Simulation summary

Task: estimate the PET-OMat-S+D3(BJ) (machine-learned potential) result for Al5P4As (I-4).
Answer: formation energy -0.54 eV/atom

Q: What does GGA-PBE give for Zn2SSe (P3m1)?
A: The formation energy is -0.75 eV/atom.

Task: estimate the GGA-PBEsol result for In6ClBr5 (C2/m).
Answer: formation energy -0.70 eV/atom

Q: What does GGA-PBE give for Sr2HfPbO6 (P4/mmm) (remark: doubtful: it includes the strain energy of another functional's geometry)?
A: The formation energy is -2.46 eV/atom.

Task: estimate the PET-OMat-S (machine-learned potential) result for GaAlP2 (P3m1).
Answer: formation energy -0.52 eV/atom

Q: What does r²SCAN give for TaVO4 (Cmmm)?
A: The formation energy is -2.92 eV/atom.

Q: What does PET-OMat-S (machine-learned potential) give for Ta2VN3 (P-6)?
A: The formation energy is -1.07 eV/atom.

Task: estimate the PET-OMat-S (machine-learned potential) result for In4SeS3 (Pm) (remark: doubtful: it relaxed to a cell whose proportions differ from the given one's by over 8%).
Answer: formation energy -0.51 eV/atom

Task: estimate the GGA-PBEsol result for Lu2ScAlO6 (I4/m).
Answer: formation energy -3.35 eV/atom

Q: What does optB88-vdW give for TiNiGeV (Pmn21)?
A: The formation energy is -0.29 eV/atom.

Task: estimate the SevenNet-0 (machine-learned potential) result for Lu2Ge2O5 (P-3m1) (remark: doubtful: it includes the strain energy of another functional's geometry).
Answer: formation energy -2.15 eV/atom

Task: estimate the LDA result for CsKF2 (R-3m).
Answer: formation energy -2.88 eV/atom

Task: estimate the PBE+U result for MnZnCr4O8 (I-4m2).
Answer: formation energy -2.30 eV/atom

Task: estimate the GGA-PBE result for sinoite (disilicon dinitride oxide).
Answer: formation energy -1.60 eV/atom
As measured, it has a formation enthalpy of -1.84 eV/atom (sinoite, 298.15 K).

Q: What does PET-MAD-S 1.6+D3(BJ) (machine-learned potential) give for CuAu-type InGaAs2?
A: The formation energy is -0.38 eV/atom.

Q: What does GGA-PBE give for Pt2CdSe3 (P-3m1) (remark: doubtful: it includes the strain energy of another functional's geometry)?
A: The formation energy is -0.28 eV/atom.

Task: estimate the PET-MAD-S 1.6 (machine-learned potential) result for Sc3InAl2N6 (Amm2).
Answer: formation energy -1.49 eV/atom

Task: estimate the GGA-PBE result for GeGaSb3Te7 (P3m1) (remark: doubtful: it includes the strain energy of another functional's geometry).
Answer: formation energy -0.12 eV/atom

Q: What does PET-OMAD-S (machine-learned potential) give for In3GaTe4 (I422)?
A: The formation energy is -0.22 eV/atom.

Q: What does GGA-PBE give for GaAlO3 (R-3)?
A: The formation energy is -2.41 eV/atom.

Task: estimate the PET-MAD-S 1.6+D3(BJ) (machine-learned potential) result for Mg3ZnS3Se (Pm).
Answer: formation energy -1.50 eV/atom

Q: What does GGA-PBEsol give for IrCo2 (P-3m1) (remark: not the ground state)?
A: The formation energy is 0.09 eV/atom.

Q: What does GGA-PBEsol give for Mg2Cd2HgS5 (R3m)?
A: The formation energy is -0.84 eV/atom.

Q: What does PET-OMAD-S+D3(BJ) (machine-learned potential) give for Ge3Si3N8 (P-6)?
A: The formation energy is -0.79 eV/atom.